DFT results

TaWSSe<sub>3</sub> (P-6m2), vanadium at the Ta position, 1 in every 6 substituted by rVV10 -> average DOS within approximately ±0.4 eV of the Fermi level 0.371 states/eV per atom, spin polarisation near the Fermi level -4.79 %, M<sub>tot</sub> per cell 1.657 μ_B, highest spin magnetic moment among all atomic sites 1.216 μ_B
A15 Nb<sub>3</sub>In, Ti at the In position (Ti<sub>In</sub>), 1 in every 8 substituted by r²SCAN -> average DOS within approximately ±0.4 eV of the Fermi level 1.154 states/eV per atom
WRu<sub>3</sub>Ge<sub>4</sub> (R3), neutral Ge-on-Ru antisite defect (Ge<sub>Ru</sub>), periodic cell with 32 atoms by AM05 -> average DOS within approximately ±0.4 eV of the Fermi level 0.571 states/eV per atom
HfCu2Ni (Pmn21) by SOGGA -> average DOS within approximately ±0.4 eV of the Fermi level 0.527 states/eV per atom
Ru3CoAl4 (P4/mmm), Cu substituting for Co, 1 in 4 by r²SCAN -> average DOS within approximately ±0.4 eV of the Fermi level 0.626 states/eV per atom
Hf3Zr2TiN6 (P-3m1), S substituting for N (site 2 of 3), 1 in 24 by GGA-PBEsol -> average DOS within approximately ±0.4 eV of the Fermi level 0.322 states/eV per atom
Hf5ZrCo2 (Cm) by HSE06 -> average DOS within approximately ±0.4 eV of the Fermi level 0.866 states/eV per atom, mixing energy relative to Zr<sub>3</sub>Co and Hf<sub>3</sub>Co in the Cmcm structure 1.925 meV/atom
Y<sub>8</sub>As<sub>3</sub>Te<sub>4</sub>S (R-3m) by GGA-PBEsol -> average DOS within approximately ±0.4 eV of the Fermi level 0.367 states/eV per atom, Hill-averaged shear modulus G<sub>H</sub> 45.78 GPa, E<sub>VRH</sub> 114.3 GPa, C11 134.6 GPa, C12 36.57 GPa, C13 55.52 GPa
CsK<sub>3</sub>Hf<sub>4</sub>Te<sub>8</sub> (R3m) by LDA -> average DOS within approximately ±0.4 eV of the Fermi level 0.500 states/eV per atom
MgPd<sub>2</sub>Cu (P4/mmm), neutral Pd vacancy (V<sub>Pd</sub>), periodic cell with 32 atoms by mBEEF -> average DOS within approximately ±0.4 eV of the Fermi level 0.267 states/eV per atom
MgLa<sub>2</sub>CBi (P4/mmm), Cd at the Mg position (Cd<sub>Mg</sub>), 1 in every 6 substituted by GGA-PBEsol -> average DOS within approximately ±0.4 eV of the Fermi level 0.462 states/eV per atom
ZrPd7As2 (Fmmm), Pt substituting for Pd (12-fold site), 1 in 21 by GGA-PBEsol -> average DOS within approximately ±0.4 eV of the Fermi level 0.420 states/eV per atom
Hf<sub>2</sub>Si (I4/mcm), Zr at the Hf position (Zr<sub>Hf</sub>), 1 in every 16 substituted by GGA-PBEsol -> average DOS within approximately ±0.4 eV of the Fermi level 0.475 states/eV per atom
Pt4AgTe8 (I-4m2) by HSE06 -> average DOS within approximately ±0.4 eV of the Fermi level 0.326 states/eV per atom
Cu<sub>5</sub>Ag<sub>4</sub> (I4/mmm) by BEEF-vdW -> average DOS within approximately ±0.4 eV of the Fermi level 0.273 states/eV per atom
IrCo<sub>8</sub>Ni<sub>3</sub> (P3m1), Mn at the Ni position (Mn<sub>Ni</sub>) (site 3 of 3), dopant: Mn, 11.1% by r²SCAN -> average DOS within approximately ±0.4 eV of the Fermi level 0.819 states/eV per atom, spin polarisation near the Fermi level -59.61 %, M<sub>tot</sub> per cell 54.27 μ_B, highest spin magnetic moment among all atomic sites 3.562 μ_B
Nb<sub>6</sub>CoRh (Pm-3) by HSE06 -> average DOS within approximately ±0.4 eV of the Fermi level 0.514 states/eV per atom
TaWMo4P6 (P1), neutral Mo vacancy (site 2 of 4), 36-atom cell by HSEsol -> average DOS within approximately ±0.4 eV of the Fermi level 0.310 states/eV per atom
Ti6BSb2 (P-62m) by vdW-DF-C09 -> average DOS within approximately ±0.4 eV of the Fermi level 0.669 states/eV per atom
AuCu<sub>6</sub>Sn<sub>5</sub> (Pm), neutral Sn-on-Cu antisite defect (Sn<sub>Cu</sub>) (next to 1 Au, 2 Cu and 5 Sn), periodic cell with 24 atoms by GGA-PBEsol -> average DOS within approximately ±0.4 eV of the Fermi level 0.339 states/eV per atom
MgGa<sub>3</sub> (I4/mmm), Li at the Ga position (Li<sub>Ga</sub>) (site 1 of 2), dopant: Li, 16.7% by GGA-PBEsol -> average DOS within approximately ±0.4 eV of the Fermi level 0.356 states/eV per atom
MgLaPdSi2 (I-4m2), neutral H interstitial, 25-atom cell by HSE06 -> average DOS within approximately ±0.4 eV of the Fermi level 0.193 states/eV per atom
Sc<sub>2</sub>BiTe (R3m), neutral C at an interstitial site (C<sub>i</sub>), periodic cell with 28 atoms by GGA-PBEsol -> average DOS within approximately ±0.4 eV of the Fermi level 0.530 states/eV per atom
SrPd2GaSi (P4/nmm), Sb substituting for Si, 1 in 8 by optB88-vdW -> average DOS within approximately ±0.4 eV of the Fermi level 0.544 states/eV per atom
Ti<sub>5</sub>Ta (P-62m), Hf at the Ta position (Hf<sub>Ta</sub>), 1 in every 6 substituted by r2SCAN+SOC -> average DOS within approximately ±0.4 eV of the Fermi level 1.293 states/eV per atom
Sr<sub>2</sub>Pt<sub>3</sub>GaSi<sub>4</sub> (P-4m2), neutral Ga-on-Si antisite defect (Ga<sub>Si</sub>) (site 2 of 3), periodic cell with 30 atoms by TM -> average DOS within approximately ±0.4 eV of the Fermi level 0.388 states/eV per atom
Cr<sub>4</sub>TiSe<sub>8</sub> (P-3m1), As at the Se position (As<sub>Se</sub>) (4-fold site), 1 in every 16 substituted by HSE06 -> average DOS within approximately ±0.4 eV of the Fermi level 0.118 states/eV per atom, spin polarisation near the Fermi level 62.58 %, M<sub>tot</sub> per cell 23.02 μ_B, highest spin magnetic moment among all atomic sites 3.210 μ_B
RuCu3Al6 (P3m1), Sn substituting for Al (site 3 of 6), 1 in 24 by r2SCAN+rVV10 -> average DOS within approximately ±0.4 eV of the Fermi level 0.197 states/eV per atom
Mg<sub>2</sub>LaAs<sub>2</sub> (P-3m1), K at the La position (K<sub>La</sub>), 1 in every 9 substituted by HSE06 -> average DOS within approximately ±0.4 eV of the Fermi level 0.251 states/eV per atom
Pd<sub>3</sub>AgCu<sub>2</sub> (P4/mmm), neutral Ag vacancy (V<sub>Ag</sub>), periodic cell with 24 atoms by HSE06 (remark: doubtful) -> average DOS within approximately ±0.4 eV of the Fermi level 0.496 states/eV per atom
Sn<sub>2</sub>Si<sub>4</sub>C<sub>3</sub>Ge<sub>3</sub> (P1) by GGA-PBEsol -> average DOS within approximately ±0.4 eV of the Fermi level 0.199 states/eV per atom
Ti<sub>6</sub>GeSi<sub>2</sub> (P31m), Hf at the Ti position (Hf<sub>Ti</sub>) (11-fold site), 1 in every 18 substituted by HISS -> average DOS within approximately ±0.4 eV of the Fermi level 0.404 states/eV per atom